Computed values

According to r2SCAN, CuAu-type InGaP₂ has an incompressibility of 77 GPa.

According to r2SCAN, cubic TiCrRuAl [F4̄3m, no. 216] has a saturation magnetic polarisation Js of 0.62 T.

According to r2SCAN+U+rVV10, trigonal TiVI₆ [P3̄1m, no. 162] has a Ti 3d electron count per atom (filled states) of 2.6, a VBM-referenced center of mass of the occupied Ti 3d partial DOS of -2.54 eV, a V 3d electron count per atom (filled states) of 3.7, a VBM-referenced center of mass of the occupied V 3d partial DOS of -0.99 eV, an I 5p electron count per atom (filled states) of 5.3 and a VBM-referenced center of mass of the occupied I 5p partial DOS of -2.16 eV.

According to GW (G₀W₀@r2SCAN), CaNb2O6 [Pbcn] has a computed smallest valence-to-conduction band separation at the same k-point of 5.89 eV, a quasiparticle weight at the valence band maximum of 0.76, a spectral weight of the quasiparticle peak at the CBM of 0.79, a computed band gap in the presence of spin-orbit coupling of 5.79 eV and a computed minimum direct band gap with spin-orbit coupling of 5.89 eV.

According to r2SCAN+rVV10, monoclinic CdS₂O₃·2H₂O [P2₁/c, no. 14] has an E_above_hull of 39 meV atom⁻¹, a cohesive energy of the solid of 3.72 eV per atom and a theoretical density of 3.18 g/cm³.

According to r2SCAN, hexagonal MoAs [P6̄m2, no. 187] has an unscreened plasma energy of the conduction electrons of 5.00 eV, an unscreened plasma energy (minimum over polarisation directions) of 4.72 eV, an energy of the lowest plasmon mode of 1.03 eV, an interband absorption onset energy of 0.87 eV, a transparency bandwidth above the plasmon resonance of 0.00 eV and a solar absorptivity of the opaque material of 51 %.

According to r2SCAN+rVV10, trigonal Eu₂I₃Br [P3m1, no. 156] has an electron effective mass mn* (density of states) of 1.2 m_e, an effective density of states in the conduction band at 300 K of 3.2e+19 per cm³, a splitting between the lowest CB and the next like-spin CB of 0.04 eV, an energy distance to the bottom of the conduction band of opposite spin of 0.55 eV, a mh of 19 m_e and a mh* (DOS) of 9.2 m_e.

According to r2SCAN+SOC, tetragonal Cs₂PtCl₄F₂ [I4/mmm, no. 139] has a r2SCAN gap with SOC of 1.97 eV.

According to r2SCAN+U, FeWO3F2 [Cmcm] has an average electron effective mass of 2.00 m_e.

At the r2SCAN level, orthorhombic AgRhF₄ [Cmmm, no. 65] shows a volume per atom of 14.7 Å³/atom.

At the r2SCAN+rVV10 level, orthorhombic LaAsTe [Pnma, no. 62] shows an incompressibility of 64 GPa.

At the r2SCAN shifted to the HSE06 gap level, cubic Rb₂HgF₆ [Fm3̄m, no. 225] shows an α at 589 nm (direct transitions only) of 0.00 per μm and a photovoltaic efficiency limit of a 0.5 μm film from direct optical transitions of 8.2 %.

At the r2SCAN level, hexagonal Ta₄AlC₂As [P6̄m2, no. 187] shows a ρλ figure of merit along the worst transport axis of 62.4 ×10⁻¹⁶ Ω m².

According to r2SCAN, tetragonal PtAgIn₄ [P4/mmm, no. 123] has a ΔHf of -0.33 eV per atom.

According to r2SCAN, cubic Tb₃Al [Pm3̄m, no. 221] has a ΔHf of -0.24 eV per atom.

At the r2SCAN level, Rh2ZrSi [Cmcm] shows a NN Rh–Si separation of 2.43 angstrom and a NN Zr–Si separation of 2.77 angstrom.

According to r2SCAN+U, cubic Na₃Co(CO₃)₂Cl [Fd3̄, no. 203] has an avg. Bader vol. (Na) of 8.8 Å3, an avg. Bader vol. (Co) of 9.3 Å3, an avg. Bader vol. (C) of 3.5 Å3, an avg. Bader vol. (O) of 14.3 Å3 and an avg. Bader vol. (Cl) of 37.1 Å3.

According to r2SCAN shifted to the HSE06 gap, tetragonal Ba₃Sc₂F₁₂ [P4/mbm, no. 127] has a direct absorption edge (α = 1 μm⁻¹) of 8.76 eV, a computed absorption edge offset above Eg of 0.15 eV, a direct absorption edge (α = 10 μm⁻¹) of 9.42 eV, an α at 589 nm (direct transitions only) of 0.00 per μm and a photovoltaic efficiency limit of a 0.5 μm film from direct optical transitions of 0.0 %.

According to r2SCAN, Y2Ni2Zn15 [R-3m] has an ε′(633 nm) of -7.4 and an ε″(633 nm) of 19.

At the r2SCAN level, NiFe2Se4 [C2/m] shows a Ni-3d N(EF) per eV per Ni atom of 0.35, a Fe-3d N(EF) per eV per Fe atom of 0.34 and a Se-4p N(EF) per eV per Se atom of 0.31.

According to r2SCAN, hexagonal ZnGa₁₁ [P6/mmm, no. 191] has a computed band gap of 0.00 eV.

At the r2SCAN+rVV10 level, rhombohedral Sr₂NiGe [R3m, no. 160] shows a shear modulus of elasticity of 10.4 GPa, an elastic modulus (E) of 27.6 GPa, a Poisson's ratio ν of 0.33, a theoretical density of 4.10 g/cm³, an inverse volume compressibility of 25.1 GPa and a universal elastic anisotropy (AU) of 4.9.

At the r2SCAN level, pyrochlore Sn₂Ta₂O₇ shows a ∂Eg/∂p of -18.1 meV/GPa, a computed band-gap deformation potential dE_g/d ln V of 3.01 eV, a computed volume deformation potential of the minimum direct band gap of 2.44 eV and an inverse volume compressibility of 166 GPa.

According to r2SCAN, tetragonal SrAu₂Al₂ [P4/nmm, no. 129] has a shear modulus of elasticity of 30.0 GPa, an elastic modulus (E) of 80.3 GPa, a Poisson's ratio ν of 0.34, a theoretical density of 8.37 g/cm³, an inverse volume compressibility of 82.0 GPa and a universal elastic anisotropy (AU) of 0.43.